Computed values

Q: What does r2SCAN+U give for Ba3LaMo3O12 [#2]?
A: The formation energy per atom is -2.78 eV atom⁻¹.